Calculated properties

clean Cu(111) surface, reaction SiMe2(NMe2)2 → SiMe2(NMe2)* + NMe2* (SiMe2(NMe2)2 = bis(dimethylamino)dimethylsilane), 0.88 nm² supercell by r2SCAN+rVV10 (remark: crowded by its periodic images) -> d_TS(Si–N) of the bond cleaved in the reaction 2.36 angstrom, lower bound on the imaginary frequency of the transition state 76 1/cm
Si–N bond cleavage in the silicon nitride cluster model Si(NH₂)₂F-NHSiH₃ by HF with H₃PO₄ in aqueous solution, 3 more waters included explicitly, 1 mol dm⁻³ etchant with its components already associated, proceeds associatively by ωB97M-V/C-PCM//B3LYP-D4 (remark: this method missed its lab check; probably overstates the barrier, as another protonated group would leave first; ωB97M-V's Si-N barriers are far below those from measured etch rates) -> Gibbs free energy barrier at 25 °C (largest rise from the reactants or any preceding minimum) 35.0 kJ mol⁻¹, lg(k/s⁻¹) per bond from Eyring theory at 25 °C and c(preassociated etchant) = 1 mol/L 6.7
amorphous Ga2O3, O atom (bonded to 3 Ga; 2.71 Å from the defect) at interstitial H (charge -1; as a hydroxyl; nearest metals Ga at 2.4 Å, Ga at 2.4 Å, Ga at 2.8 Å, Ga at 3.2 Å and Ga at 3.4 Å) by LAK on r2SCAN geometries (remark: such values missed their lab check; a learned potential made the glass; metals trap two of the electrons, and in HSE06 such forms are almost never as stable as charge +1; includes a lasting rearrangement of the glass) -> electric quadrupole coupling constant C_Q of the O-17 nucleus 5.12 MHz
a-Al₂O₃ with OH coverage of 7.2 nm⁻², C atom (bonded to 3 H and C; 0.8 Å above the adsorbate-free surface's top heavy atom) of intact adsorbed acetylacetone (enol), areal coverage of 0.90 per square nanometer by r2SCAN+rVV10 (remark: one small patch, and a learned potential made the glass; the surface is metastable, as it has a lower form) -> minimum C–H bond length 1.09 angstrom, length of the longest carbon–hydrogen bond 1.10 angstrom, r(C-C) 1.48 angstrom